[r²SCAN] HfGe7Si16S48 (space group C2), (110) surface: surface energy = 0.46 J/m2
[r²SCAN] ThB6 (space group Pm-3m), (110) surface: surface energy = 1.67 J/m2
[r2SCAN+rVV10] C6F12Te2(012) surface (space group P2_1/c, monoclinic): surface energy = 0.12 J/m2
[r²SCAN] MnP-type palladium monosilicide(012) surface (space group Pnma, orthorhombic): surface energy = 1.25 J/m2
[r2SCAN+U] MgCrTi(PO4)3 (space group R3c), (10-14) surface: surface energy = 0.79 J/m2
[r2SCAN+rVV10] InNOZn(01-11) surface (space group P3m1, trigonal) (remark: may be polar): surface energy = 1.71 J/m2
[r²SCAN] BiGa2Se4(110) surface (space group P4/nnc, tetragonal): surface energy = 0.28 J/m2
[r²SCAN] Ca4CuMg(311) surface (space group F-43m, cubic): surface energy = 0.63 J/m2
[r²SCAN] La8NbO48Sb7Ti8(10-11) surface (space group P312, trigonal): surface energy = 0.95 J/m2
[r²SCAN] Bi3SbTe6(20-3) surface (space group P2_1/m, monoclinic): surface energy = 0.13 J/m2
[r2SCAN+rVV10] LiReO2F4 (space group P-421m), (112) surface: surface energy = 0.26 J/m2
[r²SCAN] Co7Si16Zn(111) surface (space group Fm-3m, cubic), no spin: surface energy = 1.48 J/m2
[r²SCAN] C49 zirconium disilicide(130) surface: surface energy = 1.55 J/m2
[r²SCAN] Fe13Re3(011) surface (space group Amm2, orthorhombic): surface energy = 2.78 J/m2
[r²SCAN] F7InSr2(10-2) surface (space group P2_1/c, monoclinic): surface energy = 0.59 J/m2
[r²SCAN] Pt2Ta(015) surface (space group Immm, orthorhombic): surface energy = 2.52 J/m2